Q: What does PBEsol ΔSCF on r2SCAN+rVV10 geometries give for an F atom (bonded to B) of intact adsorbed BF3 on bare monoclinic HfO2(-111) (coverage 0.76 per nm²) (remark: not checked against measurements)?
A: The F 1s BE shift (reference: F attached to B in BF3 vapor) is -3.50 eV.

Task: estimate the r2SCAN ΔSCF on r2SCAN+rVV10 geometries result for an F atom (in F5W; bonded to W; F-W 1.86 Å; one of 4 alike) of the adsorbed product of the step WF6 → WF5* + F* on uncovered (111) face of platinum (θ = 0.94 nm⁻²) (remark: not checked against measurements; the program warned about the relaxation's electronic state; the product may have lower forms).
Answer: F 1s BE shift (after adding the work function of the surface without adsorbates, reference: F attached to W in WF6 vapor) -3.61 eV, F 1s BE shift, initial-state part (adsorbate-free surface WF added, reference: F bonded to W in gas-phase WF6) -0.93 eV and electronic relaxation part of the work-function-corrected fluorine 1s XPS shift vs. F attached to W in WF6 vapour (Φ of the adsorbate-free surface added) -2.68 eV